A substitutional tantalum impurity at the titanium site (site 1 of 3) in C3 Si2 Ti5 (R-3m, No. 166) (1 in 20) was studied in PBEsol, where its substitutional energy equals 0.11 eV.
A substitutional silicon impurity at the oxygen site in hexagonal delafossite ScCuO₂ (1 in 16) was studied in MACE-MPA-0 (machine-learned potential), where its substitutional energy equals 6.28 eV.
A substitutional gallium impurity at the zinc site (site 1 of 2) in Hg1 Mg1 Te4 Zn2 (I-4, No. 82) (1 in 8) was studied in SOGGA11 (remark: doubtful), where its substitutional energy equals 1.06 eV.
Zr substituting for Ca in CaIr2Sn2 (Cmme) (1 in 6) was studied in MACE-MPA-0 (machine-learned potential), where its substitutional energy equals 0.95 eV.
Within HSE06, Sb substituting for Pd in B2 PdCu (Pm-3m) (1 in 16) is found to have a substitutional energy of -0.78 eV.
Within r2SCAN, a substitutional silicon impurity at the antimony site in Ru1 Sb3 Zr5 (P6₃/mcm, No. 193) (1 in 12) is found to have a substitutional energy of -0.04 eV.
Within MACE-MPA-0 (machine-learned potential), a substitutional vanadium impurity at the niobium site in Al1 Fe1 Mn1 Nb1 (F-43m, No. 216) (1 in 8) is found to have a substitutional energy of 0.02 eV.
A substitutional scandium impurity at the zinc site (site 2 of 2) in O8 Ta2 Zn3 (C2/c, No. 15) (1 in 6) was studied in MACE-MPA-0+D3(BJ) (machine-learned potential), where its substitutional energy equals -4.07 eV.
Within r2SCAN, a substitutional germanium impurity at the aluminum site (site 2 of 5) in Al5 As7 In3 P1 (Cm, No. 8) (1 in 15) is found to have a substitutional energy of 1.99 eV.
Within PBEsol, a substitutional platinum impurity at the germanium site in Ge2 Hf3 (P4/mbm, No. 127) (1 in 12) is found to have a substitutional energy of 0.23 eV.
Li substituting for Cu (next to 2 Ag and 10 Cu) in NiAg2Cu5 (Pmmm) (1 in 20) was studied in r2SCAN, where its substitutional energy equals -0.28 eV.
A substitutional antimony impurity at the silicon site (6-fold site) in Al2 Fe3 Si3 (P-1, No. 2) (1 in 12) was studied in PBEsol, where its substitutional energy equals 1.95 eV.